First-principles data

CaO (100) deposited on BaMg2Bi2 (10-11) / r2SCAN+rVV10 / interfacial work of separation: 0.554 J/m2 / d_min (film–substrate): 2.04 Å / interface dipole: -1.69 eV
hexagonal Co (10-11) deposited on Ba3As2O8 (01-12) / r2SCAN+rVV10 / d_min (film–substrate): 1.99 Å / interface dipole: 2.09 eV
P4/mmm FePd(001) on P63mc GaN(11-20) / r2SCAN+rVV10 / d_min (film–substrate): 1.98 Å / interface dipole: 0.233 eV
Bi2TeO6 (110)/MgAl2Se4 (0001) / r2SCAN+rVV10 with HSE06 band edges / VBO (film − the substrate): -1.53 eV / CBO (film − the substrate): -0.523 eV
CdS0.5625Te0.4375/Zn0.375Cd0.625Se0.6875Te0.3125 on ZnTe(110) / HSE06+SOC / CBO (second layer − the first layer): 0.0431 eV / VBO (first layer − the second layer): -0.0363 eV / computed energy gap of the first layer: 1.31 eV / computed energy gap of the second layer: 1.32 eV
CaS (100)/Ba2CaWO6 (001) / r2SCAN+rVV10 with HSE06 band edges / VBO (film − the substrate): 1.67 eV / CBO (film − the substrate): 0.819 eV
P63/mmc Cd(0001) on P63mc AlN(10-10) / r2SCAN+rVV10 / d_min (film–substrate): 2.28 Å / interface dipole: -0.00799 eV
Al3PtNd2 [R-3m] / r²SCAN (remark: 4f moments left out) / net magnetic moment μ: 0.00 μB per atom
Si (100) deposited on NaInS2 (10-14) / r2SCAN+rVV10 / interfacial work of separation: 1.14 J/m2 / d_min (film–substrate): 2.16 Å / interface dipole: 1.69 eV
MnO (100) deposited on TiO2 (110) (P4_2/mnm) / r2SCAN+rVV10 / interfacial work of separation: 0.940 J/m2 / d_min (film–substrate): 2.05 Å / interface dipole: -1.56 eV
Y3Ge4 (001) deposited on BaSrTi2O6 (100) [perovskite (110)] / r2SCAN+rVV10 (remark: this method failed a lab check: work of separation) / interfacial work of separation: 1.93 J/m2
AlWO4 [C2/m] / HSE06 / computed lowest direct bandgap: 2.39 eV